Simulation summary

When Mn on Ga's site in InGaZnO4 (P2/m) (Ga and Zn ordered in rows, charge +1, spin 3/2, about Cs symmetry, nucleus: O with 1 Mn at 1.85 Å, 1 Ga at 1.90 Å and 1 Zn at 2.07 Å, 1.85 Å from the atom with the most spin, mean of 2 alike) is calculated with DD-PBE0 on HSE06 geometries, the ¹⁷O Fermi contact term is -10.6 MHz, the ¹⁷O dipolar hyperfine coupling T (A∥ = a_iso + 2T) is 4.54 MHz, the C_Q(¹⁷O) is 5.81 MHz and the spin density integrated over the atom's Voronoi cell is 0.038 electrons.
When the reaction H(surface) + HI(g) → I(surface) + H2(g) on Si₀.₅Ge₀.₅(100)-(2×1), one H per dimer atom, with 3.3 H per nm² then replaced by I (1.23 nm^2 surface supercell) is calculated with r2SCAN+rVV10 (remark: this method missed its lab check on metals; one random arrangement of the alloy), the integral reaction energy at this coverage, averaged from zero coverage is -0.99 eV and the coverage-averaged reaction energy, 1.6 nm⁻² → this coverage is -0.98 eV.
When monoclinic Hf₀.₇₅Zr₀.₂₅O₂, space group P21/c (zero stress, one Hf₂₄Zr₈O₆₄ special quasirandom structure (SQS)) is calculated with DFT-PBEsol (remark: not checked against measurements), the average high-frequency dielectric constant ε_∞ is 5.04.
We ran CCSD(T)//ωB97X-D3(BJ) on the gas-phase dissociative electron attachment e⁻ + HMe-amd → CH3NHC(CH3)NCH2⁻ + H (parent molecule: N,N'-dimethylacetamidine) (remark: not checked against measurements) and found that its 0 K thermochemical threshold energy is 3.54 eV.
We ran transition-state theory on rev-vdW-DF2//r2SCAN+rVV10 on the reaction C3H9OSi* + H2O → C3H10OSi + OH* at a full inhibitor layer of methoxytrimethylsilane (bound by SiMe3(OMe) + H* → SiC3H9* + CH4O; 2.5 per nm²) on amorphous HfO₂ surface bearing 6.7 OH groups per nm² (surface cell area 1.19 nm², p = 10 Pa) (remark: r2SCAN+rVV10 missed its lab check on layers' densities and losses; one patch of a glass that a learned potential made) and found that its activation energy of the reaction from the adsorbed state, from the local Arrhenius slope at 250 °C is 0.88 eV, its log10 of the surface reaction rate constant relative to the adsorbed state, k in s⁻¹, T = 250 °C is 3.9, its log10 of the reverse rate constant in s⁻¹ at 250 °C is 9.0, its Arrhenius-form activation energy for release of the gaseous product from the surface at 250 °C is 0.51 eV, its log10(k_des/s⁻¹) of the gaseous product at 250 °C is 12.2 and its log10 of the reactive sticking coefficient at 250 °C is -5.4.
We ran HSE06 on r2SCAN geometries on an O atom (bonded to 2 Ga and 1 Zn; 3.75 Å from the defect) at an O vacancy holding one H (charge -1; as H on metal; the missing O was bonded to 2 Ga and 1 Zn; nearest metals Ga at 1.6 Å, Zn at 2.0 Å, In at 3.0 Å, Zn at 3.2 Å and Zn at 3.4 Å) in amorphous In-Ga-Zn oxide (In:Ga:Zn = 1:1:2) (remark: such values missed their lab check; a learned potential made the glass; it may ionize in a larger cell; metals trap two of the electrons, and in HSE06 such forms are almost never as stable as charge +1; includes a lasting rearrangement of the glass; the sign means little, as η is near 1) and found that its electric quadrupole coupling constant C_Q of the O-17 nucleus is 5.37 MHz.
We ran ωB97M-V/SMD//B3LYP-D4 on the first transition state in the aqueous cleavage of the Si-B bond of Si(OH)3-BH3⁻ (a cluster model of boron-doped silicon) by OH⁻ (3 further explicit waters, etchant at 1 mol/L, dissociative path; at this point: Si-B breaks and 2 H transfers) (remark: continuum solvation is poor at so high a charge) and found that its Si-B Wiberg bond order (bond to the leaving group) is 0.58, its intrinsic atomic orbital partial charge on the central silicon atom is 1.71 e and its leaving-boron IAO charge is -0.75 e.
When a freestanding nanowire (growth direction [10-10], diameter 0.81 nm) of MoP (P-6m2, No. 187) (20 atoms per unit cell, composition Mo₁₀P₁₀) is calculated with PBEsol on rescaled r2SCAN geometries (remark: partly reconstructed from the ideal cut), the smeared DOS at E_F (Fermi level inside the gap) is 0.341 states/(eV atom).